With MS-B86bl, we obtain for PdAuSn₄ in P4/mmm, #123 a density of states within about 0.4 eV of the Fermi level of 0.424 states/eV per atom. With GGA-PBEsol, we obtain for Sr₈BaLaZn₂ in I4/mmm, #139 a density of states within about 0.4 eV of the Fermi level of 1.313 states/eV per atom, a shear modulus (Hill average) of 9.26 GPa, a Young's modulus (Hill average) of 23.21 GPa, a highest zone-centre vibration of the computed cell of 115.9 cm⁻¹, an energy of mixing from Sr4LaZn and Sr4BaZn in the P4/mmm structure of 21.90 meV/atom and a Poisson's ratio (Hill average) of 0.253. With vdW-DF-cx, we obtain for ordered In₀.₅Ga₀.₅As in R3̄m, #166 a density of states within about 0.4 eV of the Fermi level of 0.066 states/eV per atom. Calculations on BaCuSn3 in I4mm with TM yield a density of states within about 0.4 eV of the Fermi level of 0.293 states/eV per atom.